Crystal & Space group & System & Theory & Remark & ΔE$_{f}$ [eV] \\
\hline
Ba$_{4}$CaInAl$_{5}$ & P$\bar{6}$m2, #187 & neutral vacant barium site ($\mathrm{Vac_{Ba}}$) (14-fold site), vs. pure elements, 44 atoms/cell & MS0 & doubtful: it includes the strain energy of another functional's geometry & 1.55 \\
RbLaS2 & R-3m & neutral S vacancy, 28-atom cell, from the pure elements & PET-OMat-S (machine-learned potential) & - & 4.52 \\
SrPt$_{6}$Ga$_{4}$ & P$\bar{6}$m2, #187 & neutral carbon interstitial ($\mathrm{C_{i}}$), vs. pure elements, 33 atoms/cell & rev-vdW-DF2 & doubtful: it includes the strain energy of another functional's geometry & 3.44 \\
CaAg$_{5}$ & F$\bar{4}$3m, #216 & neutral vacant calcium site ($\mathrm{Vac_{Ca}}$), calcium-rich, 24 atoms/cell & vdW-DF2 & doubtful & 2.07 \\
CaMg2Zn9 & C2/m & neutral Mg vacancy, 36-atom cell, from the pure elements & MACE-MPA-0 (machine-learned potential) & - & 1.14 \\
Ca$_{2}$Cu$_{4}$Si$_{3}$P & P4mm, #99 & neutral antisite copper on the silicon sublattice ($\mathrm{Cu_{Si}}$) (site 3 of 3), vs. pure elements, 40 atoms/cell & PBEsol & - & 1.05 \\
ordered W$_{0.25}$Mo$_{0.75}$SSe$_{0.5}$Te$_{0.5}$ & P3m1, #156 & neutral antisite selenium on the sulfur sublattice ($\mathrm{Se_{S}}$) (site 1 of 4), vs. pure elements, 36 atoms/cell & r2SCAN+D3(BJ) & - & 0.43 \\
ordered PtSSe$_{0.5}$Te$_{0.5}$ & Cm, #8 & neutral copper interstitial ($\mathrm{Cu_{i}}$), vs. pure elements, 36 atoms/cell & r²SCAN & doubtful: it includes the strain energy of another functional's geometry & 1.33 \\
Nb$_{6}$VPt & I4/mmm, #139 & neutral antisite vanadium on the niobium sublattice (next to 12 Nb, 1 Pt and 1 V), vs. pure elements, 32 atoms/cell & PBEsol & - & 0.12 \\
Zn$_{6}$S$_{5}$Se & C2, #5 & neutral vacant sulfur site ($\mathrm{Vac_{S}}$) (site 3 of 3), vs. pure elements, 36 atoms/cell & PBEsol & - & 3.66 \\
Ti$_{8}$Ru$_{3}$Pd & P4/mmm, #123 & neutral antisite titanium on the ruthenium sublattice ($\mathrm{Ti_{Ru}}$) (site 1 of 2), vs. pure elements, 48 atoms/cell & r²SCAN & - & 2.37 \\
FrTl2F7 & Cmmm & neutral H interstitial, 30-atom cell, from the pure elements & r2SCAN-L & doubtful: it includes the strain energy of another functional's geometry & 2.17 \\
La$_{3}$InO$_{3}$ & C2/m, #12 & neutral vacant oxygen site ($\mathrm{Vac_{O}}$) (site 3 of 3), vs. pure elements, 28 atoms/cell & r²SCAN & - & 6.53 \\
Fr3LuF6 & I4/m & neutral Fr vacancy (6-fold site), 30-atom cell, from the pure elements & PBEsol & - & 5.59 \\
La2Co3NiSi4 & P-4m2 & neutral Co vacancy (site 3 of 3), 30-atom cell, from the pure elements & SevenNet-l3i5 (machine-learned potential) & - & 1.27 \\
ScInGaN$_{3}$ & C2, #5 & neutral vacant indium site ($\mathrm{Vac_{In}}$) (site 1 of 2), vs. pure elements, 36 atoms/cell & HSE06 & doubtful: it includes the strain energy of another functional's geometry & 5.86 \\
Ba$_{5}$Ge$_{2}$Bi & I4/mcm, #140 & neutral vacant barium site ($\mathrm{Vac_{Ba}}$) (14-fold site), vs. pure elements, 32 atoms/cell & PBEsol & - & 0.76 \\
Be2CdHgTe4 & I-4 & neutral Hg vacancy, 40-atom cell, from the pure elements & SCAN & doubtful: it includes the strain energy of another functional's geometry & 2.09 \\
YIr4Ge6 & I-42m & neutral Ge vacancy (site 1 of 2), 33-atom cell, from the pure elements & PET-OMat-S (machine-learned potential) & - & 1.09 \\
Sn$_{3}$Sb$_{2}$As & I4/mmm, #139 & neutral vacant tin site ($\mathrm{Vac_{Sn}}$) (next to 1 As and 5 Sb), vs. pure elements, 30 atoms/cell & r²SCAN & - & 0.93 \\
TiNb$_{2}$Ru$_{4}$Al & R$\bar{3}$m, #166 & neutral carbon interstitial ($\mathrm{C_{i}}$), vs. pure elements, 32 atoms/cell & PET-MAD-S 1.6 (machine-learned potential) & - & 0.68 \\
ordered Ta$_{0.25}$Nb$_{0.75}$N & Amm2, #38 & neutral vacant niobium site ($\mathrm{Vac_{Nb}}$) (site 3 of 3), vs. pure elements, 24 atoms/cell & HSE06 & doubtful: it includes the strain energy of another functional's geometry & 4.44 \\
ordered Cd$_{0.375}$Hg$_{0.25}$Zn$_{0.375}$S & P3m1, #156 & neutral antisite cadmium on the zinc sublattice ($\mathrm{Cd_{Zn}}$) (site 3 of 3), vs. pure elements, 48 atoms/cell & HSE06 & - & 0.19 \\
Y3Sb & P1 & neutral H interstitial, 32-atom cell, Y-rich & r²SCAN & - & -1.11 \\
Mg$_{3}$Y$_{4}$Ru$_{2}$ & P2/m, #10 & neutral antisite ruthenium on the magnesium sublattice ($\mathrm{Ru_{Mg}}$) (10-fold site), vs. pure elements, 36 atoms/cell & HSE06 & doubtful: it includes the strain energy of another functional's geometry & 0.16 \\
InGa2N2As & P3m1 & neutral As vacancy, 24-atom cell, from the pure elements & SCAN & doubtful: it includes the strain energy of another functional's geometry & 1.57 \\
RhPt2Bi4 & C2/m & neutral Bi vacancy (5-fold site), 28-atom cell, from the pure elements & PET-OMAD-S (machine-learned potential) & - & 2.37 \\
InSn$_{3}$Se$_{4}$ & P4/mmm, #123 & neutral vacant selenium site ($\mathrm{Vac_{Se}}$) (next to 6 Sn), vs. pure elements, 32 atoms/cell & r²SCAN & - & 2.16 \\
Sn$_{2}$Ge$_{5}$Se$_{2}$Te$_{5}$ & Cm, #8 & neutral antisite tin on the germanium sublattice ($\mathrm{Sn_{Ge}}$) (site 4 of 5), vs. pure elements, 42 atoms/cell & HSE06 & doubtful: it includes the strain energy of another functional's geometry & -0.36 \\
triclinic CrO$_{12}$TeW$_{2}$ & P1, no. 1 & neutral vacant tungsten site (5-fold site), 32-atom supercell, referenced to the pure elements & r2SCAN+rVV10 & doubtful: it includes the strain energy of another functional's geometry & 17.61 \\
SrZn2Al6 & P4/mmm & neutral Sr vacancy, 36-atom cell, from the pure elements & SevenNet-0 (machine-learned potential) & - & 2.48 \\
Ga$_{3}$SiCN$_{3}$ & Pm, #6 & neutral antisite nitrogen on the gallium sublattice ($\mathrm{N_{Ga}}$) (site 1 of 3), vs. pure elements, 32 atoms/cell & HSE06 & - & 7.12 \\